When the As_N–As_N center in gallium nitride (μ_tot(q = +1) = 1 μB, μ_tot(q = 0) = 0 μB) is calculated with HISS + one-dimensional multiphonon theory with HSE06 coupling (remark: such values missed their lab check badly, and real capture can be far faster), the direct multiphonon capture cross-section at 300 K (hole capture at charge 0) is 3.1e-18 cm².
When vanadium replacing Ga in β-gallium(III) oxide [C2/m, No. 12] (Ga site surrounded by 6 O atoms averaging 2.00 Å away, m_tot(q = +2) = 0 μB, m_tot(q = +1) = 1 μB, q = +2 not in its ground-state configuration) is calculated with r2SCAN + one-dimensional multiphonon theory with HSE06 coupling (remark: the host also self-traps holes; other routes probably dominate; the repulsion is overstated; such values missed their lab check badly, and real capture can be far faster), the direct multiphonon capture cross-section at 300 K (hole capture at charge +1) is 4.3e-22 cm².
We ran HSE06 + one-dimensional multiphonon theory on the Cl_C–C_Si center in 4H-silicon carbide [P6₃mc, No. 186] (on the hexagonal site of C and the quasi-cubic site of Si, magnetic moment 0 μB at charge +3 and 1 μB at charge +2, metastable configuration at charge +2) (remark: the repulsion is overstated; such values missed their lab check badly, and real capture can be far faster) and found that its direct multiphonon capture cross-section at 300 K (hole capture at charge +2) is 4.5e-22 cm², its direct multiphonon capture cross-section at 150 K (hole capture at charge +2) is 1.5e-23 cm², its direct multiphonon capture cross-section at 450 K (hole capture at charge +2) is 2.7e-21 cm², its direct multiphonon capture coefficient at 300 K (hole capture at charge +2) is 4.1e-15 cm³/s and its activation energy of the capture cross-section near 300 K (hole capture at charge +2) is 0.12 eV.
We ran DD-r2SCAN + one-dimensional multiphonon theory with HSE06 coupling on In_Hf in polar orthorhombic hafnia [Pca2₁, No. 29] (μ_tot(q = -1) = 0 μB, μ_tot(q = -2) = 1 μB) (remark: one charge is never the lowest (negative U); from an extrapolated curve; such values missed their lab check badly, and real capture can be far faster) and found that its direct multiphonon capture cross-section at 300 K (electron capture at charge -1) is 2.7e-18 cm².
When Tc_Si in quartz (silica) [P3₂21, No. 154] (μ_tot(q = 0) = 3 μB, μ_tot(q = -1) = 4 μB) is calculated with HSE06 + one-dimensional multiphonon theory (remark: from an extrapolated curve; other routes probably dominate; depends on where the coupling is taken; such values missed their lab check badly, and real capture can be far faster), the direct multiphonon capture cross-section at 300 K (electron capture at charge 0) is 1.6e-20 cm², the direct multiphonon capture cross-section at 150 K (electron capture at charge 0) is 7.9e-21 cm², the direct multiphonon capture cross-section at 450 K (electron capture at charge 0) is 3.2e-20 cm², the direct multiphonon capture coefficient at 300 K (electron capture at charge 0) is 2.6e-13 cm³/s and the activation energy of the capture cross-section near 300 K (electron capture at charge 0) is 0.04 eV.
We ran HSE06 + one-dimensional multiphonon theory on the Sb_Si–S_Si center in silicon (μ_tot(q = +1) = 0 μB, μ_tot(q = 0) = 1 μB) (remark: it has rearranged away from the named sites; depends on the cell's size; from an extrapolated curve; near or past the s-wave limit, so it only shows fast capture; depends on where the coupling is taken; such values missed their lab check badly, and real capture can be far faster) and found that its direct multiphonon capture cross-section at 300 K (electron capture at charge +1) is 2.5e-13 cm², its direct multiphonon capture cross-section at 150 K (electron capture at charge +1) is 4.5e-13 cm², its direct multiphonon capture cross-section at 450 K (electron capture at charge +1) is 1.8e-13 cm², its direct multiphonon capture coefficient at 300 K (electron capture at charge +1) is 5.2e-06 cm³/s and its activation energy of the capture cross-section near 300 K (electron capture at charge +1) is -0.02 eV.